Task: estimate the r²SCAN result for a (100)-oriented surface of Ti6CN2O3 in C2/m, monoclinic (t_film = 19.1 Å).
Answer: γ_surf 1.50 J m-2

Q: What does vdW-DF-C09 give for a (100)-oriented surface of Ca2HfO4 in Pbam, orthorhombic (t_film = 5.7 Å)?
A: The γ_surf is 1.84 J m-2.

Task: estimate the r2SCAN+rVV10 result for a (101)-oriented surface of Cd2GeSe4 in I-42m, tetragonal (t_film = 5.2 Å) (remark: doubtful: it includes the strain energy of another functional's geometry).
Answer: γ_surf 0.34 J m-2

Task: estimate the WC result for a (100)-oriented surface of MgHgTe2 in Pmn21, orthorhombic (t_film = 4.6 Å) (remark: doubtful: it includes the strain energy of another functional's geometry).
Answer: γ_surf 0.30 J m-2

Task: estimate the GGA-PBEsol result for a (10-11)-oriented surface of La2Pd6Sn in P-3m1, trigonal (t_film = 3.9 Å).
Answer: γ_surf 1.21 J m-2

Task: estimate the MACE-MPA-0 (machine-learned potential) result for a (110)-oriented surface of Ni5CuAl4 in P4/mmm, tetragonal (t_film = 8.1 Å).
Answer: γ_surf 1.61 J m-2

Q: What does PET-OMat-S+D3(BJ) (machine-learned potential) give for a (110)-oriented surface of RbTlS in C2/m, monoclinic (t_film = 4.2 Å)?
A: The γ_surf is 0.21 J m-2.

Task: estimate the r²SCAN result for a (001)-oriented surface of ZrVGe in I4/mmm, tetragonal (t_film = 14.4 Å).
Answer: γ_surf 1.78 J m-2